{"formula": "ordered Ba0.8Ca0.2S", "sg": "R-3m", "xc": "r²SCAN+rVV10", "calculated density [g/cm³]": 4.07, "ΔE vs. competing phases [meV/atom]": 33, "E_coh [eV per atom]": 5.07}
{"formula": "CaCuBi", "sg": "P63/mmc", "case": "no spin", "xc": "r²SCAN+rVV10", "calculated density [g/cm³]": 7.10, "E_coh [eV per atom]": 3.54, "Fermi-level density of states [per eV per atom]": 0.031}
{"formula": "ordered CdAs0.5P1.5", "sg": "Pc", "xc": "r²SCAN+rVV10", "calculated density [g/cm³]": 4.51, "ΔE vs. competing phases [meV/atom]": 20, "E_coh [eV per atom]": 2.87}
{"formula": "NiAs-type STi", "case": "nonmagnetic calculation", "xc": "PBE", "calculated density [g/cm³]": 4.47, "E_coh [eV per atom]": 5.61, "Fermi-level density of states [per eV per atom]": 0.70, "expt.": "STi (hexagonal, P63/mmc): density = 4.46 g/cm³ (theoretical density)"}
{"formula": "LiBF4", "sg": "I41/amd", "xc": "r2SCAN", "calculated density [g/cm³]": 2.72, "ΔE vs. competing phases [meV/atom]": 31, "E_coh [eV per atom]": 5.02, "expt.": "LiBF4 (orthorhombic): density = 1.967 g/cm³"}
{"formula": "VB3C", "sg": "Pmn21", "case": "no spin", "xc": "r2SCAN", "calculated density [g/cm³]": 4.30, "E_coh [eV per atom]": 6.27, "Fermi-level density of states [per eV per atom]": 0.099}
{"formula": "Eu2S4Si", "sg": "P2_1/m", "xc": "r²SCAN+rVV10", "calculated density [g/cm³]": 4.73, "ΔE vs. competing phases [meV/atom]": -38, "E_coh [eV per atom]": 4.93, "expt.": "density = 4.563 g/cm³ (monoclinic, 100 K, calculated from X-ray cell)"}
{"formula": "Co2Cs2O7Sr2", "sg": "P-31m", "xc": "r²SCAN+U", "calculated density [g/cm³]": 4.94, "ΔE vs. competing phases [meV/atom]": 65}
{"formula": "Cl2Mn9O8", "sg": "C2/m", "xc": "r²SCAN+U", "calculated density [g/cm³]": 4.78, "ΔE vs. competing phases [meV/atom]": 40}
{"formula": "Ce3Co2Ge7", "sg": "Cmmm", "xc": "r2SCAN", "calculated density [g/cm³]": 7.70, "E_coh [eV per atom]": 4.65, "Fermi-level density of states [per eV per atom]": 0.844}
{"formula": "As3Cd3Ce", "sg": "P6_3/mmc", "xc": "r2SCAN", "calculated density [g/cm³]": 6.36, "ΔE vs. competing phases [meV/atom]": 5, "E_coh [eV per atom]": 2.91}
{"formula": "CsHgO3Y", "sg": "Cmcm", "xc": "r²SCAN+rVV10", "calculated density [g/cm³]": 6.35, "ΔE vs. competing phases [meV/atom]": 100, "E_coh [eV per atom]": 4.52}